A Mn substitutional on Y in cubic O3Y2 (substitutional site 8a, coordination number 6 with O ligands, mean bond length at the site 2.28 Å) was studied in r²SCAN with HSE06 band edges (remark: less sure for a partly filled d or f shell; the host's gap may be too narrow; this method missed its lab check), where its (+/0) thermodynamic transition level above the valence band edge equals 2.46 eV, its donor ionization energy (+/0) equals 3.19 eV, its acceptor ionization energy (0/-) equals 3.06 eV and its (0/-) thermodynamic transition level below the conduction band edge equals 2.59 eV.